Relaxed structures from a DFT study of a Si vacancy near the interface of Si2N2O on Si(001)

They can include metastable forms and reference structures, such as a clean host or a free molecule. Learned potentials proposed many of the starting structures, and made any amorphous part.

A periodic cell (H8N50O25Si160), relaxed in r2SCAN:
243
Lattice="11.5491 0 0 0 11.5491 0 -0.0578 0.2343 28.0609" pbc="T T T"
O 7.343 7.518 0.11
N 11.383 0.167 0.216
O 6.149 3.054 0.309
Si 6.606 11.447 0.632
Si 9.598 3.96 0.82
N 1.92 4.547 0.755
Si 5.864 7.604 0.843
Si 1.259 7.707 0.823
Si 1.439 0.058 0.925
Si 9.744 0.1 0.986
Si 10.403 7.848 0.959
Si 2.965 3.163 1.162
Si 6.188 2.044 1.663
Si 1.782 5.8 2.023
Si 1.86 9.605 2.035
Si 9.593 5.938 2.104
Si 5.929 9.64 2.077
Si 9.738 2.076 2.237
Si 5.645 5.762 2.308
Si 9.73 9.695 2.257
Si 4.674 3.57 2.601
Si 2.11 1.543 2.688
Si 3.848 9.809 3.304
Si 7.779 2.112 3.445
Si 11.493 5.758 3.516
Si 7.669 5.952 3.511
Si 3.672 6.1 3.508
Si 7.747 9.68 3.547
Si 0.066 9.724 3.613
Si 0.048 2.005 3.655
Si 3.503 0.272 4.49
Si 7.594 0.157 4.78
Si 7.719 4.007 4.843
Si 3.895 4.131 4.771
Si 3.775 7.997 4.834
Si 11.535 7.741 4.878
Si 7.684 7.813 4.943
Si 11.439 0.082 4.977
Si 11.521 3.93 4.954
Si 5.547 0.268 5.977
Si 1.864 0.099 6.21
Si 9.473 0.106 6.247
Si 1.968 3.92 6.159
Si 5.772 4.069 6.179
Si 1.898 7.829 6.247
Si 5.701 7.869 6.218
Si 9.586 3.955 6.27
Si 9.614 7.788 6.28
Si 5.703 2.102 7.489
Si 1.961 5.843 7.542
Si 5.647 9.877 7.467
Si 1.912 2.031 7.563
Si 9.558 2.03 7.61
Si 5.744 5.934 7.599
Si 9.602 5.861 7.638
Si 9.546 9.742 7.618
Si 1.87 9.75 7.606
Si 11.521 2.04 8.928
Si 3.824 2.073 8.925
Si 7.608 2.053 8.921
Si 0.026 5.833 8.925
Si 3.806 9.779 8.949
Si 7.572 9.798 8.913
Si 3.826 5.859 8.966
Si 7.657 5.884 8.977
Si 11.497 9.762 8.966
Si 11.523 0.147 10.321
Si 3.821 0.177 10.311
Si 7.625 0.162 10.324
Si -0.015 3.933 10.346
Si -0.005 7.772 10.254
Si 3.818 7.809 10.268
Si 7.614 7.841 10.269
Si 3.803 3.943 10.368
Si 7.634 3.938 10.35
Si 1.908 7.805 11.638
Si 9.591 7.785 11.563
Si 9.586 0.145 11.663
Si 1.905 0.201 11.685
Si 5.712 0.159 11.722
Si 9.592 3.923 11.704
Si 5.71 7.763 11.653
Si 1.882 3.93 11.773
Si 5.718 3.91 11.75
Si 5.687 9.706 12.947
Si 9.616 9.696 12.901
Si 1.902 9.775 12.921
Si 9.554 5.901 12.994
Si 9.638 2.011 13.132
Si 5.733 5.849 13.071
Si 1.912 5.91 13.066
Si 1.883 2.027 13.229
Si 5.71 2.034 13.218
Si 7.661 9.567 14.171
Si -0.007 9.848 14.248
Si 11.478 6.019 14.341
Si 3.769 9.714 14.315
Si 7.666 5.801 14.427
Si 7.723 1.958 14.497
Si 3.84 5.825 14.477
Si 3.782 2.001 14.683
Si 11.504 2.059 14.653
Si -0.029 8.015 15.64
Si 7.654 11.384 15.574
Si 3.77 7.819 15.708
Si 7.591 7.767 15.704
Si -0.003 4.213 15.81
Si 7.81 3.911 15.871
Si 3.789 11.452 15.897
Si 11.436 11.509 15.92
Si 3.808 4.018 16.061
Si 9.548 8.228 16.89
Si 5.843 10.697 16.879
Si 1.844 7.873 17.074
Si 5.647 8.174 17.058
Si 9.363 11.124 17.149
Si 5.898 3.678 17.217
Si 9.732 4.432 17.284
Si 1.798 4.646 17.307
Si 1.818 11.109 17.258
O 9.297 1.008 17.992
N 1.693 6.304 18.017
N 1.889 9.448 17.989
N 9.098 9.595 18.042
N 6.09 2.192 18.25
H 10.067 3.352 18.235
Si 9.773 6.583 18.444
O 5.333 7.267 18.44
O 1.498 3.503 18.472
N 1.933 0.661 18.607
N 6.315 4.693 18.622
Si 6.162 0.489 18.716
N 8.269 7.154 19.093
Si 1.734 2.212 19.419
Si 5.508 5.971 19.434
Si 8.861 1.452 19.478
Si 6.651 3.258 19.494
Si 8.308 8.851 19.479
N 11.035 7.035 19.62
N 4.866 11.198 19.598
Si 3.326 0.34 19.704
Si 1.135 6.544 19.68
Si 1.675 9.443 19.703
N 7.51 0.467 19.864
H 7.931 6.672 19.922
N 3.379 2.048 19.966
N 8.252 3.01 19.951
N 4.113 5.121 19.992
O 6.826 9.37 19.965
O 0.106 9.632 20.094
N 2.142 7.896 20.34
O 10.137 1.17 20.439
N 2.546 10.628 20.615
Si 4.13 3.403 20.67
Si 10.847 8.363 20.726
O 5.723 3.104 20.839
N 1.359 5.308 20.793
Si 5.513 9.994 20.762
N 0.821 2.498 20.941
O 6.256 6.44 20.867
N 9.238 8.796 20.939
Si 3.018 5.463 21.249
N 4.767 8.57 21.503
Si 7.496 0.327 21.582
Si 10.856 2.076 21.584
Si 8.435 3.264 21.667
O 10.045 3.5 21.782
Si 1.361 3.899 21.814
Si 3.1 8.116 21.822
N 3.081 3.872 21.897
N 6.024 11.135 21.98
H 7.691 4.44 22.092
Si 5.933 7.378 22.191
O 11.483 8.043 22.187
Si 2.419 10.776 22.289
N 8.696 10.96 22.351
N 8.042 1.764 22.473
N 3.109 6.566 22.525
Si 8.694 9.271 22.493
N 7.262 8.315 22.829
O 1.088 11.468 22.83
O 3.613 11.685 22.81
N 2.529 9.239 22.968
Si 5.152 0.324 23.227
N 10.751 1.433 23.208
Si 9.149 0.718 23.394
N 5.133 2.041 23.404
H 5.997 2.564 23.386
N 0.82 4.276 23.45
N 5.413 6.285 23.579
Si 11.05 7.981 23.748
H 7.03 8.441 23.815
Si 0.807 1.109 23.897
N 9.765 9.123 23.909
N 2.163 2.165 24.017
Si 3.784 5.942 24.012
N 10.42 6.429 24.006
O 7.808 5.585 24.164
Si 3.831 2.591 24.339
Si 11.308 5.063 24.446
N 3.485 4.306 24.511
Si 2.118 9.315 24.621
Si 1.865 3.731 24.789
N 0.858 8.098 24.8
N 5.533 11.367 24.795
Si 6.41 5.883 24.902
H 1.561 10.592 24.935
N 8.615 11.591 24.918
Si 9.168 5.799 24.956
N 9.949 4.276 25.13
H 5.503 10.4 25.084
Si 9.287 10.051 25.281
N 3.24 6.8 25.405
O 0.58 0.729 25.457
O 6.474 7.283 25.741
O 3.392 9.332 25.706
Si 1.548 6.928 25.842
N 0.815 5.407 25.852
N 4.118 1.989 25.993
O 6.197 4.66 25.99
Si 5.491 0.977 26.051
N 6.94 1.984 26.123
O 8.162 9.23 26.132
O 8.899 6.663 26.306
O 10.503 10.467 26.283
Si 8.324 0.991 26.371
N 9.867 1.73 26.443
N 1.675 3.173 26.468
Si 11.043 0.454 26.589
Si 9.86 3.417 26.58
Si 7.744 7.762 26.63
Si 3.52 7.991 26.63
Si 6.889 3.506 26.972
Si 2.883 2.152 27.185
N 1.948 7.693 27.332
Si 0.935 4.415 27.383
O 5.524 11.618 27.414
N 8.467 3.9 27.479
H 9.897 8.249 27.631
O 2.376 0.671 27.714
O 4.681 8.027 27.723
N 10.903 4.05 27.799
N 8.205 0.25 27.985

A periodic cell (H8N50O25Si160), relaxed in r2SCAN:
243
Lattice="11.5491 0 0 0 11.5491 0 -0.0578 0.2343 28.0609" pbc="T T T"
O 6.06 3.115 0.088
O 7.361 7.381 0.092
N 11.374 0.307 0.237
N 3.504 3.399 0.368
Si 9.494 3.96 0.733
Si 6.536 11.472 0.739
Si 5.888 7.514 0.839
Si 1.337 7.837 0.88
Si 9.708 0.157 1.003
Si 1.435 0.432 0.995
Si 10.463 7.85 0.979
Si 2.067 4.108 1.128
Si 4.985 3.408 1.255
Si 5.994 9.538 2.042
Si 1.92 9.854 2.028
Si 9.615 5.914 2.08
Si 9.456 2.113 2.246
Si 5.583 5.601 2.184
Si 9.768 9.714 2.239
Si 1.893 6.071 2.334
Si 1.682 2.3 2.549
Si 5.543 1.46 2.566
Si 3.954 9.739 3.301
Si 7.632 5.802 3.445
Si 7.802 9.609 3.549
Si 7.588 1.947 3.628
Si 11.459 5.827 3.59
Si 3.794 5.949 3.64
Si 0.111 9.794 3.597
Si 11.293 2.13 3.731
Si 4.172 0.227 4.482
Si 3.571 3.868 4.715
Si 7.599 3.923 4.89
Si 7.688 7.7 4.895
Si 11.532 7.816 4.9
Si 3.867 7.92 4.878
Si 7.81 11.556 4.925
Si 0.047 0.15 4.959
Si 11.378 4.016 5.062
Si 2.139 0.235 6.037
Si 5.583 3.881 6.104
Si 5.827 0.058 6.18
Si 1.932 7.845 6.232
Si 9.687 0.06 6.325
Si 1.836 3.972 6.263
Si 9.458 3.966 6.346
Si 5.762 7.796 6.261
Si 9.606 7.771 6.283
Si 5.747 2.008 7.537
Si 5.672 5.805 7.546
Si 1.984 9.837 7.5
Si 1.944 2.032 7.572
Si 9.586 2.012 7.646
Si 1.911 5.901 7.596
Si 5.771 9.731 7.609
Si 9.56 5.87 7.684
Si 9.615 9.697 7.668
Si 0.005 2.013 8.946
Si 3.848 2.04 8.946
Si 0.057 9.75 8.933
Si 7.642 2.022 8.965
Si -0.008 5.832 8.967
Si 3.805 5.835 8.978
Si 7.597 5.834 8.972
Si 7.669 9.745 9.006
Si 3.842 9.75 8.962
Si -0.006 0.115 10.326
Si 3.836 0.148 10.329
Si 0.031 7.777 10.268
Si 3.822 7.785 10.284
Si 7.625 7.778 10.304
Si 7.649 0.137 10.369
Si 0.009 3.912 10.36
Si 3.818 3.917 10.381
Si 7.654 3.913 10.374
Si 9.616 7.756 11.573
Si 5.723 0.143 11.745
Si 9.613 0.12 11.684
Si 1.917 0.175 11.698
Si 9.615 3.902 11.72
Si 1.925 7.774 11.665
Si 5.714 7.751 11.673
Si 1.9 3.908 11.79
Si 5.732 3.894 11.764
Si 9.613 9.669 12.912
Si 1.905 9.753 12.936
Si 9.587 5.879 13.008
Si 5.689 9.693 12.967
Si 9.655 1.992 13.146
Si 5.746 5.834 13.084
Si 1.929 5.884 13.09
Si 1.893 2.006 13.241
Si 5.719 2.022 13.233
Si 7.662 9.554 14.187
Si 3.771 9.704 14.329
Si -0.009 9.828 14.255
Si 7.685 5.791 14.432
Si 11.495 6 14.362
Si 7.735 1.945 14.507
Si 3.857 5.81 14.493
Si 3.791 1.991 14.695
Si 11.514 2.044 14.668
Si 7.657 11.374 15.586
Si 3.776 7.808 15.714
Si 7.596 7.755 15.714
Si -0.029 8.002 15.652
Si 0 4.197 15.828
Si 7.819 3.901 15.879
Si 3.795 11.444 15.905
Si 11.434 11.493 15.925
Si 3.812 4.009 16.075
Si 9.549 8.219 16.904
Si 5.846 10.691 16.893
Si 1.847 7.868 17.073
Si 5.651 8.17 17.062
Si 5.903 3.671 17.224
Si 9.362 11.113 17.163
Si 9.735 4.424 17.301
Si 1.798 4.642 17.314
Si 1.821 11.102 17.253
O 9.289 0.996 18.006
N 1.684 6.303 18.018
N 1.895 9.444 17.982
N 9.095 9.586 18.055
N 6.093 2.188 18.258
H 10.066 3.343 18.254
O 5.331 7.263 18.439
O 1.495 3.497 18.476
Si 9.765 6.58 18.461
N 1.927 0.65 18.604
N 6.319 4.69 18.627
Si 6.157 0.486 18.73
N 8.26 7.15 19.105
Si 1.727 2.2 19.412
Si 5.507 5.97 19.432
Si 8.852 1.44 19.492
Si 6.65 3.256 19.503
Si 8.3 8.846 19.493
N 11.021 7.046 19.636
N 4.861 11.201 19.616
Si 3.318 0.334 19.71
Si 1.117 6.554 19.674
Si 1.658 9.45 19.691
N 7.498 0.463 19.883
H 7.924 6.669 19.935
N 3.374 2.042 19.956
N 8.25 3.001 19.964
N 4.106 5.124 19.984
O 6.818 9.37 19.966
O 0.084 9.647 20.056
N 2.118 7.904 20.336
O 10.125 1.148 20.453
N 2.525 10.625 20.615
Si 4.119 3.402 20.655
Si 10.841 8.389 20.73
O 5.712 3.11 20.839
N 1.337 5.307 20.771
Si 5.509 9.997 20.771
N 0.806 2.482 20.929
O 6.252 6.448 20.862
N 9.228 8.792 20.958
Si 2.998 5.461 21.23
N 4.744 8.573 21.477
Si 7.49 0.323 21.603
Si 10.85 2.053 21.594
Si 8.436 3.255 21.679
O 10.048 3.482 21.788
Si 1.335 3.897 21.776
Si 3.081 8.116 21.812
N 3.052 3.867 21.864
N 6.026 11.117 22.011
H 7.694 4.434 22.097
Si 5.912 7.407 22.164
O -0.045 8.144 22.196
Si 2.413 10.763 22.291
N 8.703 10.963 22.359
N 8.039 1.762 22.492
N 3.062 6.564 22.508
Si 8.684 9.279 22.511
N 7.225 8.36 22.816
O 3.611 11.681 22.78
O 1.071 11.421 22.851
N 2.554 9.234 22.983
N 10.752 1.415 23.221
Si 5.136 0.302 23.252
Si 9.139 0.71 23.418
N 5.154 2.021 23.379
H 6.036 2.513 23.392
N 0.799 4.267 23.425
N 5.364 6.353 23.542
Si 11.057 8.027 23.752
H 6.934 8.552 23.776
Si 0.809 1.079 23.904
N 10.43 6.458 23.914
N 9.741 9.129 23.946
N 2.191 2.12 23.958
O 7.803 5.701 24.044
Si 3.746 5.957 23.995
Si 3.863 2.601 24.301
N 3.474 4.304 24.427
Si 11.291 5.093 24.408
Si 2.153 9.331 24.638
Si 1.876 3.672 24.663
Si 6.41 5.954 24.804
N 0.845 8.174 24.834
Si 9.16 5.848 24.855
N 5.428 11.366 24.858
N 8.564 11.567 24.927
N 9.896 4.298 25.03
H 1.701 10.65 24.96
H 5.245 10.422 25.172
Si 9.273 10.058 25.324
N 3.179 6.767 25.413
O 0.584 0.749 25.48
O 6.479 7.314 25.703
O 3.43 9.286 25.722
O 6.178 4.672 25.793
N 0.631 5.536 25.863
Si 1.487 6.972 25.879
N 6.913 1.988 26.041
N 4.136 2.103 25.976
Si 5.447 1.02 26.082
O 8.917 6.685 26.225
O 8.177 9.24 26.218
N 1.641 3.263 26.342
O 10.475 10.525 26.334
Si 8.269 0.991 26.372
N 9.806 1.744 26.384
Si 9.762 3.434 26.479
Si 11.022 0.518 26.604
Si 7.75 7.745 26.615
Si 3.529 7.936 26.641
Si 6.836 3.542 26.806
Si 2.96 2.484 27.162
Si 0.784 4.436 27.253
N 8.379 3.951 27.37
N 1.965 7.688 27.381
O 5.458 0.233 27.516
H 9.998 8.198 27.629
N 10.789 3.995 27.723
O 4.709 7.962 27.712
O 2.43 1.093 27.864
N 8.127 0.341 28.034

A periodic cell (H8N50O25Si160), relaxed in r2SCAN:
243
Lattice="11.5491 0 0 0 11.5491 0 -0.0578 0.2343 28.0609" pbc="T T T"
O 7.368 7.411 0.106
N 11.331 0.247 0.195
N 3.483 3.371 0.358
Si 9.478 3.932 0.718
Si 6.503 11.481 0.725
Si 1.384 0.356 0.933
Si 5.897 7.554 0.859
Si 1.419 7.799 0.945
Si 9.682 0.131 0.987
Si 10.524 7.833 0.998
Si 4.998 3.488 1.174
Si 2.055 4.024 1.164
Si 9.643 5.891 2.073
Si 6.008 9.574 2.082
Si 1.998 9.866 2.116
Si 9.389 2.09 2.237
Si 5.603 5.63 2.183
Si 9.8 9.7 2.239
Si 1.936 5.988 2.376
Si 5.504 1.584 2.48
Si 1.593 2.102 2.472
Si 7.659 5.79 3.444
Si 7.84 9.586 3.544
Si 4.069 9.792 3.461
Si 7.518 1.95 3.637
Si 11.48 5.816 3.6
Si 0.13 9.805 3.616
Si 11.223 2.107 3.713
Si 3.844 5.89 3.682
Si 3.448 1.654 3.939
Si 3.761 3.852 4.924
Si 7.641 3.922 4.907
Si 7.71 7.684 4.903
Si 0.01 7.814 4.903
Si 3.919 7.889 4.899
Si 7.728 11.53 4.903
Si 11.523 0.16 4.978
Si 11.44 3.991 5.048
Si 2.086 0.395 5.987
Si 5.736 11.46 6.122
Si 5.707 3.903 6.247
Si 1.965 7.879 6.233
Si 9.609 0.056 6.332
Si 1.874 4.011 6.305
Si 9.514 3.958 6.339
Si 5.8 7.753 6.297
Si 9.632 7.762 6.285
Si 2.02 9.916 7.438
Si 5.7 1.912 7.5
Si 9.561 2.007 7.65
Si 1.896 2.081 7.619
Si 5.736 5.808 7.637
Si 1.928 5.943 7.615
Si 5.798 9.692 7.634
Si 9.587 5.862 7.688
Si 9.62 9.69 7.666
Si 3.832 2.034 8.948
Si 0.087 9.78 8.9
Si 7.61 1.974 8.953
Si 11.515 2.027 8.975
Si 0.01 5.85 8.979
Si 3.819 5.843 9.002
Si 7.65 5.833 9.022
Si 7.699 9.721 9.032
Si 3.845 9.758 8.952
Si -0.003 0.117 10.329
Si 3.84 0.145 10.333
Si 0.044 7.805 10.258
Si 3.821 7.797 10.29
Si 7.652 7.771 10.344
Si 7.658 0.117 10.381
Si 0 3.928 10.375
Si 3.82 3.914 10.386
Si 7.645 3.882 10.372
Si 9.643 7.769 11.591
Si 5.726 0.14 11.75
Si 9.623 0.113 11.695
Si 1.921 0.175 11.701
Si 9.607 3.894 11.727
Si 1.927 7.781 11.669
Si 5.717 7.755 11.679
Si 1.899 3.904 11.793
Si 5.731 3.892 11.77
Si 9.623 9.672 12.932
Si 1.908 9.756 12.941
Si 9.587 5.878 13.01
Si 5.692 9.693 12.974
Si 5.745 5.835 13.085
Si 1.929 5.884 13.087
Si 1.895 2.004 13.245
Si 5.723 2.019 13.237
Si 9.662 1.988 13.153
Si 7.666 9.554 14.193
Si 3.773 9.705 14.332
Si 0 9.83 14.267
Si 7.684 5.795 14.432
Si 11.497 5.991 14.363
Si 7.738 1.944 14.509
Si 3.855 5.809 14.493
Si -0.029 2.041 14.674
Si 3.793 1.989 14.697
Si 7.659 11.374 15.589
Si 3.776 7.807 15.714
Si 7.598 7.755 15.718
Si -0.025 7.996 15.651
Si 0.005 4.192 15.83
Si 7.821 3.902 15.877
Si 3.796 11.445 15.908
Si 11.438 11.495 15.933
Si 3.813 4.008 16.075
Si 9.554 8.218 16.902
Si 5.846 10.69 16.892
Si 1.85 7.864 17.074
Si 5.651 8.17 17.061
Si 5.904 3.671 17.221
Si 9.365 11.114 17.163
Si 9.737 4.422 17.3
Si 1.801 4.639 17.317
Si 1.823 11.102 17.256
O 9.29 0.999 18.003
N 1.688 6.299 18.02
N 1.896 9.441 17.98
N 9.1 9.585 18.053
N 6.093 2.188 18.255
H 10.065 3.343 18.255
O 5.328 7.263 18.436
O 1.496 3.497 18.481
Si 9.769 6.577 18.457
N 1.928 0.651 18.607
N 6.316 4.689 18.624
Si 6.157 0.487 18.726
N 8.261 7.146 19.095
Si 1.728 2.2 19.417
Si 5.506 5.97 19.429
Si 8.853 1.444 19.488
Si 6.649 3.256 19.501
Si 8.303 8.841 19.485
N 11.023 7.038 19.636
N 4.861 11.201 19.611
Si 3.318 0.333 19.711
Si 1.119 6.548 19.676
Si 1.658 9.445 19.689
N 7.499 0.465 19.876
H 7.923 6.664 19.924
N 3.374 2.041 19.96
N 8.248 3.003 19.963
N 4.107 5.125 19.989
O 6.821 9.37 19.955
O 0.084 9.641 20.053
N 2.117 7.899 20.336
O 10.127 1.153 20.446
N 2.524 10.62 20.611
Si 4.12 3.402 20.658
Si 10.846 8.381 20.73
O 5.713 3.11 20.838
N 1.339 5.305 20.777
Si 5.511 9.995 20.761
N 0.807 2.483 20.936
O 6.259 6.451 20.853
N 9.23 8.778 20.95
Si 3 5.461 21.237
N 4.74 8.572 21.462
Si 7.492 0.319 21.594
Si 10.848 2.054 21.592
Si 8.434 3.251 21.68
O 10.046 3.482 21.789
Si 1.337 3.898 21.785
Si 3.08 8.114 21.811
N 3.055 3.866 21.869
N 6.029 11.113 22.002
H 7.688 4.424 22.108
Si 5.911 7.415 22.147
O -0.035 8.141 22.195
Si 2.414 10.76 22.286
N 8.709 10.957 22.341
N 8.039 1.755 22.487
N 3.058 6.565 22.516
Si 8.685 9.273 22.497
N 7.211 8.382 22.798
O 1.069 11.411 22.848
O 3.61 11.691 22.754
N 2.566 9.236 22.985
Si 5.134 0.299 23.238
N 10.751 1.409 23.216
Si 9.139 0.699 23.408
N 5.159 2.016 23.375
H 6.043 2.506 23.394
N 0.806 4.272 23.439
N 5.366 6.363 23.522
H 6.898 8.614 23.742
Si 11.075 8.031 23.755
Si 0.808 1.073 23.895
N 10.462 6.465 23.936
N 9.739 9.114 23.927
N 2.192 2.114 23.951
O 7.844 5.778 24
Si 3.75 5.957 24.001
Si 3.867 2.597 24.294
N 3.479 4.3 24.43
Si 11.31 5.098 24.434
Si 2.17 9.332 24.641
Si 1.882 3.661 24.663
Si 6.438 5.962 24.754
N 0.861 8.179 24.847
N 5.411 11.348 24.841
Si 9.177 5.862 24.858
N 8.546 11.544 24.908
N 9.903 4.303 25.031
H 1.732 10.657 24.963
H 5.202 10.408 25.152
Si 9.254 10.034 25.298
N 3.189 6.761 25.429
O 0.578 0.734 25.467
O 6.232 4.624 25.659
O 6.467 7.272 25.724
O 3.45 9.28 25.722
N 0.629 5.546 25.905
Si 1.496 6.977 25.907
N 6.899 1.959 26.026
N 4.125 2.086 25.966
Si 5.43 0.998 26.066
O 8.914 6.674 26.241
O 8.162 9.219 26.196
N 1.63 3.253 26.337
O 10.467 10.491 26.288
Si 8.253 0.967 26.355
N 9.79 1.718 26.351
Si 9.768 3.409 26.463
Si 10.997 0.483 26.567
Si 7.74 7.731 26.62
Si 6.852 3.538 26.728
Si 3.55 7.937 26.65
Si 2.943 2.452 27.15
N 8.382 3.928 27.339
Si 0.78 4.413 27.271
N 1.994 7.692 27.409
O 5.434 11.753 27.497
H 10.094 8.174 27.634
N 10.787 3.943 27.727
O 4.728 7.99 27.724
O 2.403 1.049 27.825
N 8.101 0.325 28.02
O 5.964 3.47 28.032

A periodic cell (H8N50O25Si160, charge +1, net moment 1 μB), relaxed in r2SCAN:
243
Lattice="11.5491 0 0 0 11.5491 0 -0.0578 0.2343 28.0609" pbc="T T T"
O 7.352 7.57 0.082
N 11.258 0.179 0.18
O 5.887 3.08 0.161
Si 6.684 11.006 0.399
N 1.848 4.685 0.622
Si 9.472 3.955 0.81
Si 5.885 7.603 0.829
Si 1.296 7.801 0.845
Si 1.324 0.147 0.861
Si 9.666 0.088 0.98
Si 2.853 3.29 1.014
Si 10.428 7.852 0.963
Si 5.076 3.569 1.502
Si 1.791 5.842 1.984
Si 1.871 9.732 2.032
Si 9.619 5.924 2.1
Si 9.314 2.06 2.241
Si 5.72 5.732 2.243
Si 5.967 9.591 2.16
Si 9.748 9.691 2.267
Si 1.718 1.822 2.419
Si 3.879 9.812 3.323
Si 3.734 5.896 3.442
Si 5.035 2.18 3.457
Si 11.526 5.757 3.505
Si 7.715 5.87 3.52
Si 11.298 2.058 3.61
Si 7.817 9.651 3.611
Si 0.099 9.755 3.618
Si 7.458 1.995 3.752
Si 4.01 0.246 4.624
Si 4.02 3.956 4.799
Si 3.848 7.861 4.773
Si 0.024 0.133 4.945
Si 0.036 7.745 4.862
Si 0.003 3.934 4.958
Si 7.77 3.986 4.964
Si 7.723 7.742 4.955
Si 7.762 11.587 4.987
Si 2.064 0.197 6.118
Si 2.041 3.881 6.147
Si 5.782 0.086 6.236
Si 1.97 7.811 6.208
Si 5.748 7.803 6.235
Si 9.68 0.066 6.334
Si 5.832 4.046 6.288
Si 9.667 3.959 6.333
Si 9.676 7.762 6.283
Si 2.012 5.826 7.52
Si 1.993 9.782 7.521
Si 1.993 2.033 7.588
Si 5.801 2.054 7.574
Si 5.762 9.729 7.613
Si 9.644 2.018 7.654
Si 5.792 5.913 7.668
Si 9.661 5.862 7.681
Si 9.658 9.691 7.663
Si 0.098 5.818 8.939
Si 0.053 2.021 8.957
Si 7.7 2.031 8.98
Si 3.893 2.05 8.963
Si 3.852 5.84 8.988
Si 7.721 5.87 9.022
Si 0.082 9.737 8.951
Si 3.854 9.741 8.982
Si 7.697 9.733 8.988
Si 0.043 0.115 10.328
Si 3.872 0.148 10.334
Si 0.088 7.757 10.263
Si 3.846 7.779 10.3
Si 7.7 7.801 10.337
Si 7.694 0.129 10.359
Si 0.053 3.919 10.364
Si 3.853 3.926 10.393
Si 7.702 3.923 10.388
Si 9.683 7.76 11.59
Si 5.765 0.138 11.738
Si 9.655 0.116 11.681
Si 1.956 0.179 11.705
Si 9.66 3.908 11.728
Si 5.756 7.743 11.668
Si 1.958 7.78 11.682
Si 1.934 3.913 11.798
Si 5.77 3.897 11.767
Si 9.666 9.673 12.92
Si 1.937 9.758 12.943
Si 9.617 5.88 13.018
Si 5.721 9.687 12.957
Si 9.688 1.991 13.144
Si 5.776 5.834 13.087
Si 1.952 5.887 13.097
Si 1.921 2.009 13.244
Si 5.75 2.019 13.227
Si 7.696 9.543 14.171
Si 3.803 9.704 14.325
Si 0.029 9.838 14.269
Si 7.711 5.785 14.436
Si -0.028 6.001 14.371
Si 7.762 1.943 14.5
Si 3.88 5.814 14.49
Si -0.008 2.045 14.67
Si 3.818 1.99 14.69
Si 7.675 11.365 15.563
Si 3.792 7.809 15.712
Si 7.611 7.752 15.708
Si -0.007 8.005 15.656
Si 0.016 4.195 15.831
Si 7.833 3.893 15.882
Si 3.811 11.445 15.9
Si 11.452 11.502 15.932
Si 3.822 4.011 16.062
Si 9.562 8.223 16.891
Si 5.862 10.682 16.87
Si 1.865 7.871 17.077
Si 5.663 8.165 17.059
Si 9.369 11.116 17.147
Si 5.899 3.674 17.21
Si 9.748 4.417 17.3
Si 1.813 4.644 17.313
Si 1.834 11.107 17.254
O 9.274 1.007 17.976
N 1.704 6.303 18.019
N 1.908 9.449 17.986
N 9.1 9.589 18.041
N 6.067 2.189 18.245
H 10.088 3.347 18.264
Si 9.768 6.577 18.442
O 5.331 7.268 18.443
O 1.514 3.508 18.484
N 1.937 0.662 18.602
N 6.294 4.688 18.621
Si 6.148 0.485 18.698
N 8.258 7.146 19.08
Si 1.732 2.209 19.418
Si 5.496 5.97 19.432
Si 8.837 1.455 19.458
Si 6.622 3.253 19.492
Si 8.297 8.843 19.466
N 11.027 7.043 19.615
N 4.857 11.191 19.584
Si 3.322 0.34 19.701
Si 1.123 6.551 19.669
Si 1.669 9.45 19.693
N 7.486 0.47 19.85
N 8.229 3.012 19.935
H 7.918 6.664 19.908
N 3.369 2.042 19.983
N 4.098 5.127 20.003
O 6.818 9.368 19.963
O 0.097 9.644 20.07
N 2.124 7.901 20.336
O 10.116 1.172 20.415
N 2.539 10.631 20.614
Si 4.108 3.409 20.671
Si 10.842 8.376 20.712
Si 5.495 9.988 20.749
O 5.702 3.106 20.845
N 1.334 5.316 20.785
N 0.802 2.502 20.933
O 6.247 6.439 20.865
N 9.227 8.784 20.927
Si 2.992 5.468 21.249
N 4.741 8.566 21.485
Si 7.461 0.332 21.56
Si 10.832 2.081 21.554
Si 8.416 3.272 21.645
O 10.027 3.504 21.762
Si 1.323 3.915 21.797
Si 3.075 8.116 21.815
N 3.046 3.874 21.893
N 5.995 11.134 21.982
H 7.676 4.446 22.081
Si 5.904 7.387 22.171
O 11.487 8.087 22.178
Si 2.402 10.774 22.283
N 8.67 10.962 22.311
N 8.013 1.771 22.448
N 3.055 6.57 22.53
Si 8.667 9.273 22.462
N 7.223 8.338 22.81
O 1.049 11.428 22.825
O 3.586 11.681 22.835
N 2.529 9.242 22.966
Si 5.129 0.304 23.241
N 10.721 1.429 23.173
Si 9.121 0.72 23.342
H 5.965 2.574 23.302
N 5.131 2.021 23.429
N 0.774 4.301 23.454
N 5.355 6.31 23.562
Si 11.04 8.017 23.732
H 6.946 8.543 23.771
Si 0.758 1.084 23.866
N 9.731 9.136 23.884
N 2.129 2.131 23.976
Si 3.728 5.947 24.013
N 10.398 6.462 23.967
O 7.774 5.647 24.116
Si 3.803 2.587 24.308
N 3.435 4.292 24.483
Si 11.276 5.109 24.466
Si 2.137 9.34 24.616
Si 1.824 3.677 24.701
N 0.837 8.168 24.805
N 5.464 11.342 24.837
Si 9.135 5.846 24.907
Si 6.37 5.904 24.852
N 8.555 11.598 24.861
H 1.67 10.65 24.964
N 9.894 4.315 25.12
H 5.22 10.403 25.13
Si 9.228 10.057 25.235
O 0.492 0.738 25.43
N 3.179 6.774 25.434
O 3.452 9.304 25.667
O 6.417 7.268 25.752
O 6.136 4.648 25.885
N 0.633 5.556 25.924
Si 1.483 6.998 25.876
N 4.021 1.992 25.976
Si 5.393 0.993 26.051
N 6.846 1.974 26.125
O 8.084 9.254 26.084
Si 8.246 1.005 26.276
O 8.875 6.704 26.266
O 10.419 10.481 26.257
N 9.761 1.755 26.41
N 1.534 3.236 26.379
Si 10.942 0.473 26.549
Si 9.755 3.447 26.561
Si 7.706 7.777 26.587
Si 3.518 7.983 26.627
Si 6.771 3.525 26.922
Si 2.733 2.193 27.11
Si 0.798 4.485 27.323
N 1.941 7.793 27.338
N 8.341 3.922 27.458
O 5.431 11.665 27.482
O 2.247 0.701 27.627
H 9.919 8.256 27.633
O 4.673 8.037 27.743
N 10.8 4.006 27.816
N 8.155 11.704 27.89
